cubic MgPtPdSn (F-43m) / DFT (r2SCAN) / resistivity ρ at 300 K: 16.0 μΩ·cm
LaBi2O4Br (P4/mmm) / DFT-PBEsol / mean atomic volume: 18.0 A^3/atom
monoclinic In5PAs2Sb2 (C2/m) / DFT (r2SCAN) / lowest zone-center optical phonon frequency (negative if imaginary): 42.11 1/cm
orthorhombic PbSi3CGe3 (Amm2), under biaxial strain of +1.5% in the (010) plane / DFT (r2SCAN) (remark: without LO-TO splitting) / maximum zone-center phonon frequency (no LO-TO splitting): 602 1/cm